## wurtzite AlSb(11-20) surface, 4.4 Å thick film
LAK results
ionization energy: 5.46 eV
measured: AlSb (F-43m): ionisation energy = 5.2 eV

## corundum-type Rh<sub>2</sub>O<sub>3</sub>(0001) surface, 6.9 Å thick film
DFT (LDA) results
ionization energy: 5.21 eV

## Sb<sub>2</sub>Te<sub>3</sub> (R-3m), two-dimensional structure, 2 ML
DFT-HSE06 results
ionization energy: 4.82 eV

## TlVO<sub>3</sub>(0 1 0) surface (Pbcm), 11.0 Å thick film
r²SCANh results
ionization energy: 7.60 eV

## wurtzite AlAs(11-20) surface (P6<sub>3</sub>mc), 12.1 Å thick film
DFT-PBEsol results
ionization energy: 5.43 eV
measured: AlAs (F-43m): ionisation energy = 6 eV

## ScTaO<sub>4</sub>(0 0 1) surface (C2/m), 19.5 Å thick film
DFT-PBEsol results
ionization energy: 6.75 eV

## Si<sub>2</sub>CGe(11-20) surface (P3m1), 3.4 Å thick film
DFT-r2SCAN results
ionization energy: 5.03 eV

## Al<sub>6</sub>As<sub>3</sub>SbP<sub>2</sub>(0 1 0) surface (Cm), 18.1 Å thick film
DFT-PBEsol results
ionization energy: 5.13 eV

## GaAlNP(11-20) surface (P3m1), 7.0 Å thick film
DFT-PBEsol results
ionization energy: 5.26 eV

## CsRbAu<sub>2</sub>Se<sub>2</sub>(0 1 0) surface (Amm2), 3.6 Å thick film
DFT-PBE results
ionization energy: 3.82 eV

## ilmenite-type NiTiO<sub>3</sub>(0001) surface, 13.8 Å thick film
PBEsol+U results
ionization energy: 7.78 eV

## MgCd<sub>4</sub>Se<sub>5</sub>(1 0 0) surface (I-4m2), 4.3 Å thick film
DFT-PBEsol results
ionization energy: 5.80 eV

## In2Ga3P5 (R3m), (11-20) surface, 5.9 Å film
rSCAN results
ionization energy: 5.59 eV

## Mg<sub>3</sub>ZnO<sub>4</sub>(11-20) surface (R-3m), 6.0 Å thick film
DFT (LDA) results
ionization energy: 5.07 eV

## HfWO<sub>4</sub>(1 0 0) surface (P2<sub>1</sub>), 9.8 Å thick film
DFT-PBEsol results
ionization energy: 4.59 eV

## HfSiC<sub>2</sub>(11-20) surface (R3m), 8.3 Å thick film
DFT (LDA) results
ionization energy: 4.07 eV

## LaOBiS2 (P4/nmm), sheet, 2 layers
HSE06@PBE results
ionization energy: 5.42 eV

## HfSSe (Cm), sheet, 1 layer
HSE06@PBE results
ionization energy: 6.18 eV

## Al<sub>2</sub>NP(11-20) surface (P3m1), 7.0 Å thick film
DFT-PBE results
ionization energy: 5.32 eV

## orthorhombic BaGeO<sub>3</sub>(0 0 1) surface, 19.3 Å thick film
DFT-PBEsol results
ionization energy: 5.31 eV

## CdZnO<sub>2</sub>(0 1 0) surface (Cm), 3.4 Å thick film
DFT-PBE results
ionization energy: 5.65 eV

## CdCl<sub>2</sub> (R-3m), two-dimensional structure, 1 layer thick
r²SCAN+D3(BJ) results
ionization energy: 8.36 eV

## zincospiroffite (Zn<sub>2</sub>Te<sub>3</sub>O<sub>8</sub>), (0 0 1) surface plane, 17.3 Å thick film
DFT-PBE results
ionization energy: 5.80 eV

## NaCl-type RbH(1 1 0) surface, 12.6 Å thick film
DFT (LDA) results
ionization energy: 2.97 eV